formula  symmetry  case  functional  mean atomic volume [Å³ per atom]
Nb3Ru4In  R-3m  -  MACE-MPA-0 (machine-learned potential)  16.2
CrCdO6I  P-31c  FM  DFT-r2SCAN  12.1
Sn4Ge4SeSTe6  Pm  -  DFT-r2SCAN  29.0
ScGaF6  R-3  -  DFT-r2SCAN  13.3